Simulation summary

According to the RPA on formation and cohesion (on r²SCAN's orbitals), rhombohedral Al2CS (R-3m) has a compound formation energy from RPA total energies of -0.80 eV atom⁻¹ and a cohesive energy in the random-phase approximation of 4.87 eV atom⁻¹.